Computed values

Q: What does PET-OMat-S (machine-learned potential) give for LaZnRhGe₂ (I4̄m2, no. 119)?
A: The modulus of rigidity (Hill average) is 42.84 GPa, the VRH Young's modulus is 111.9 GPa, the c11 is 148.7 GPa, the c12 is 62.02 GPa, the c13 is 75.59 GPa and the c33 is 144.4 GPa.

Q: What does MACE-MPA-0 (machine-learned potential) give for IrCo₄Ni₂ (R3m, no. 160)?
A: The modulus of rigidity (Hill average) is 111.5 GPa, the VRH Young's modulus is 286.4 GPa, the c11 is 413.2 GPa, the c12 is 164.2 GPa, the c13 is 114.6 GPa and the c33 is 383.1 GPa.

Q: What does PET-OMat-S (machine-learned potential) give for Ni₅Cu₂ (C2/m, no. 12)?
A: The modulus of rigidity (Hill average) is 80.54 GPa, the VRH Young's modulus is 211.6 GPa, the Γ-point frequency of the computational cell's topmost phonon branch is 274.2 cm⁻¹, the Poisson's ratio (Voigt–Reuss–Hill average) is 0.314, the polycrystalline longitudinal sound velocity is 5.721 km/s and the S-wave velocity of the polycrystalline material is 2.981 km/s.

Q: What does LDA give for Be4FeSi (F-43m)?
A: The modulus of rigidity (Hill average) is 173.2 GPa, the VRH Young's modulus is 400.7 GPa, the c11 is 459.1 GPa and the c12 is 62.07 GPa.

Task: estimate the MACE-MPA-0 (machine-learned potential) result for Ba₂Mg₃Pt₂ (C2/m, no. 12).
Answer: modulus of rigidity (Hill average) 22.73 GPa, VRH Young's modulus 57.06 GPa, Poisson's ratio (Voigt–Reuss–Hill average) 0.255, polycrystalline longitudinal sound velocity 3.269 km/s, S-wave velocity of the polycrystalline material 1.874 km/s and elastic Debye temperature θD 206.5 K

Task: estimate the PET-OMat-S (machine-learned potential) result for BaYCuSe₃ (P2₁/m, no. 11).
Answer: modulus of rigidity (Hill average) 21.57 GPa, VRH Young's modulus 55.48 GPa, Poisson's ratio (Voigt–Reuss–Hill average) 0.286, polycrystalline longitudinal sound velocity 3.685 km/s, S-wave velocity of the polycrystalline material 2.017 km/s and elastic Debye temperature θD 221.8 K

Task: estimate the PET-OMat-S (machine-learned potential) result for CaPb₄TeSe₄ (I4/m, no. 87).
Answer: modulus of rigidity (Hill average) 22.56 GPa, VRH Young's modulus 57.78 GPa, c11 93.46 GPa, c12 24.85 GPa, c13 13.46 GPa and c33 104.8 GPa

Task: estimate the PET-OMAD-S (machine-learned potential) result for CdSnPSb (Cc, no. 9).
Answer: modulus of rigidity (Hill average) 21.91 GPa, VRH Young's modulus 57.46 GPa and Poisson's ratio (Voigt–Reuss–Hill average) 0.311

Task: estimate the GGA-PBEsol result for CdHg6SeTeS5 (Cm).
Answer: modulus of rigidity (Hill average) 15.11 GPa, VRH Young's modulus 41.52 GPa, Γ-point frequency of the computational cell's topmost phonon branch 274.2 cm⁻¹, CdHg₆SeTe₆–CdHg₆SeS₆ mixing energy (Imm2 endmembers as reference) 6.817 meV per atom, Poisson's ratio (Voigt–Reuss–Hill average) 0.374 and polycrystalline longitudinal sound velocity 3.182 km/s

Task: estimate the HSE result for Ra₂TeH₂ (I4/mmm, no. 139).
Answer: modulus of rigidity (Hill average) 16.23 GPa, VRH Young's modulus 41.18 GPa, c11 63.88 GPa, c12 12.16 GPa, c13 18.13 GPa and c33 44.14 GPa

Q: What does HSE give for CsRb₂Ag₃As₂ (R3̄m, no. 166)?
A: The modulus of rigidity (Hill average) is 9.52 GPa, the VRH Young's modulus is 24.80 GPa, the c11 is 31.39 GPa, the c12 is 9.15 GPa, the c13 is 17.77 GPa and the c33 is 43.96 GPa.

Q: What does PET-MAD-S 1.6 (machine-learned potential) give for Sc₄BiTe₃ (Cmmm, no. 65)?
A: The modulus of rigidity (Hill average) is 31.73 GPa, the VRH Young's modulus is 81.34 GPa, the Poisson's ratio (Voigt–Reuss–Hill average) is 0.282, the polycrystalline longitudinal sound velocity is 4.108 km/s, the S-wave velocity of the polycrystalline material is 2.265 km/s and the elastic Debye temperature θD is 254.0 K.